First-principles data

crystal; space group; system; theory; remark; result
monoclinic MoSeTe; Pm; -; r2SCAN+D3(BJ); doubtful; CBM effective mass 0.67 m_e
Cs2RbPF6; Fm-3m; on the lattice of Cs2RbAsF6; LDA; -; "average high-frequency dielectric constant 2.527; n∞ (orientational average) 1.590; refractive index difference ne − no 0.000; lowest ω_opt(Γ) (< 0 if imaginary) -97.83 cm-1"
monoclinic BiScNa2S4; P2/m; -; r2SCAN+D3(BJ)-ATM; -; ΔHf -1.51 eV/atom
triclinic Ga5Al3C2O8; P1; -; GGA-PBEsol; -; "speed of sound (shear waves, polycrystal) 3.789 km s⁻¹; θD from the mean sound velocity 532.3 K"
hexagonal Cu2Li3Zr3; P-62m; -; r²SCAN; -; calculated band gap 0.00 eV
RbNaIn2Si2; P4mm; on the lattice of KNaIn2Si2; GGA-PBEsol; -; near-Fermi-level density of states (DOS, window half-width ≈ 0.2 eV) 0.183 states/eV per atom
tetragonal ZnAgNaSiTe4; I-4; -; r²SCAN; -; lowest ω_opt(Γ) (< 0 if imaginary) 24.16 cm-1
cubic InBa2PO6; Fm-3m; -; GGA-PBEsol; doubtful; static dielectric constant ε0 20.5
monoclinic TlHSe; Pm; fixed CsHSe cell; HSE; -; calculated min. direct gap 2.258 eV
monoclinic ordered In0.5Ga0.5Se; Cm; -; rSCAN; doubtful: it includes the strain energy of another functional's geometry; ΔHf -0.58 eV/atom
triclinic AlTlZnSe3Te; P1; -; PET-MAD-S 1.6 (machine-learned potential); -; lowest ω_opt(Γ) (< 0 if imaginary) 58.06 cm-1
tetragonal nickel gallium sulfide (NiGa2S4); I-4; -; GGA-PBEsol; -; "near-Fermi-level density of states (DOS, window half-width ≈ 0.2 eV) 0.567 states/eV per atom; DOS spin polarization near EF -80.31 %; largest local spin magnetic moment μ_spin 1.106 μ_B"